{"compound": "Co4Ti5W", "space_group": "P4/mmm", "method": "PET-OMat-S (machine-learned potential)", "polycrystalline shear modulus in the Voigt-Reuss-Hill approximation [GPa]": 53.79, "Young's modulus (Voigt–Reuss–Hill average) [GPa]": 145.0, "second-order elastic constant C11 [GPa]": 227.1, "second-order elastic constant C12 [GPa]": 148.1, "second-order elastic constant C13 [GPa]": 121.5, "second-order elastic constant C33 [GPa]": 200.1}
{"compound": "Ag2BaSbSi", "space_group": "I4mm", "method": "PET-OMat-S (machine-learned potential)", "polycrystalline shear modulus in the Voigt-Reuss-Hill approximation [GPa]": 27.59, "Young's modulus (Voigt–Reuss–Hill average) [GPa]": 70.71, "second-order elastic constant C11 [GPa]": 89.79, "second-order elastic constant C12 [GPa]": 25.22, "second-order elastic constant C13 [GPa]": 43.18, "second-order elastic constant C33 [GPa]": 83.54}
{"compound": "Zr6PdSe2", "space_group": "P-62m", "method": "PET-OMat-S (machine-learned potential)", "polycrystalline shear modulus in the Voigt-Reuss-Hill approximation [GPa]": 51.00, "Young's modulus (Voigt–Reuss–Hill average) [GPa]": 132.8, "second-order elastic constant C11 [GPa]": 180.6, "second-order elastic constant C12 [GPa]": 70.97, "second-order elastic constant C13 [GPa]": 88.17, "second-order elastic constant C33 [GPa]": 151.6}
{"compound": "Re3HfS4Te4", "space_group": "R3m", "method": "MACE-MPA-0 (machine-learned potential)", "polycrystalline shear modulus in the Voigt-Reuss-Hill approximation [GPa]": 24.88, "Young's modulus (Voigt–Reuss–Hill average) [GPa]": 65.57, "second-order elastic constant C11 [GPa]": 114.3, "second-order elastic constant C12 [GPa]": 49.00, "second-order elastic constant C13 [GPa]": 35.91, "second-order elastic constant C33 [GPa]": 81.63}
{"compound": "Co3Cu8", "space_group": "C2/m", "method": "EAM (force field)", "polycrystalline shear modulus in the Voigt-Reuss-Hill approximation [GPa]": 55.17, "Young's modulus (Voigt–Reuss–Hill average) [GPa]": 145.3, "VRH Poisson's ratio": 0.317, "polycrystalline P-wave velocity [km/s]": 4.810, "aggregate shear-wave velocity V_S [km/s]": 2.491, "elastic Debye temperature θ_D [K]": 366.4}
{"compound": "Mn8Sn", "space_group": "I4/mmm", "method": "PET-OMat-S (machine-learned potential)", "polycrystalline shear modulus in the Voigt-Reuss-Hill approximation [GPa]": 78.07, "Young's modulus (Voigt–Reuss–Hill average) [GPa]": 207.0, "second-order elastic constant C11 [GPa]": 309.2, "second-order elastic constant C12 [GPa]": 116.6, "second-order elastic constant C13 [GPa]": 169.1, "second-order elastic constant C33 [GPa]": 252.5}
{"compound": "FeHf3Sb2Zr3", "space_group": "P-62m", "method": "PET-OMat-S (machine-learned potential)", "polycrystalline shear modulus in the Voigt-Reuss-Hill approximation [GPa]": 57.06, "Young's modulus (Voigt–Reuss–Hill average) [GPa]": 146.4, "second-order elastic constant C11 [GPa]": 184.4, "second-order elastic constant C12 [GPa]": 80.53, "second-order elastic constant C13 [GPa]": 81.03, "second-order elastic constant C33 [GPa]": 159.3}
{"compound": "AgIrRu4", "space_group": "P3m1", "method": "MACE-MPA-0 (machine-learned potential)", "polycrystalline shear modulus in the Voigt-Reuss-Hill approximation [GPa]": 121.7, "Young's modulus (Voigt–Reuss–Hill average) [GPa]": 314.8, "second-order elastic constant C11 [GPa]": 521.1, "second-order elastic constant C12 [GPa]": 181.7, "second-order elastic constant C13 [GPa]": 130.9, "second-order elastic constant C33 [GPa]": 390.4}
{"compound": "CsLuZnF6", "space_group": "P312", "system": "on the lattice of CsScZnF6", "method": "PET-MAD-S 1.6+D3(BJ) (machine-learned potential)", "polycrystalline shear modulus in the Voigt-Reuss-Hill approximation [GPa]": 9.29, "Young's modulus (Voigt–Reuss–Hill average) [GPa]": 26.05, "second-order elastic constant C11 [GPa]": 65.23, "second-order elastic constant C12 [GPa]": 48.41, "second-order elastic constant C13 [GPa]": 34.86, "second-order elastic constant C33 [GPa]": 46.60}
{"compound": "Cs2AgAuS2", "space_group": "P-6m2", "method": "PET-MAD-S 1.6 (machine-learned potential)", "polycrystalline shear modulus in the Voigt-Reuss-Hill approximation [GPa]": 12.89, "Young's modulus (Voigt–Reuss–Hill average) [GPa]": 34.41, "second-order elastic constant C11 [GPa]": 61.18, "second-order elastic constant C12 [GPa]": 44.28, "second-order elastic constant C13 [GPa]": 17.13, "second-order elastic constant C33 [GPa]": 46.84}
{"compound": "HgMgSeTe", "space_group": "Pmn21", "method": "SevenNet-l3i5 (machine-learned potential)", "polycrystalline shear modulus in the Voigt-Reuss-Hill approximation [GPa]": 13.34, "Young's modulus (Voigt–Reuss–Hill average) [GPa]": 35.70, "VRH Poisson's ratio": 0.338, "polycrystalline P-wave velocity [km/s]": 3.120, "aggregate shear-wave velocity V_S [km/s]": 1.545, "elastic Debye temperature θ_D [K]": 162.6}
{"compound": "GaMn2S8Ti3", "space_group": "R-3m", "system": "in the unit cell of Mn2Cr3GaS8", "method": "r²SCAN", "remark": "doubtful", "polycrystalline shear modulus in the Voigt-Reuss-Hill approximation [GPa]": 24.84, "Young's modulus (Voigt–Reuss–Hill average) [GPa]": 68.42, "second-order elastic constant C11 [GPa]": 123.2, "second-order elastic constant C12 [GPa]": 63.73, "second-order elastic constant C13 [GPa]": 78.90, "second-order elastic constant C33 [GPa]": 158.9}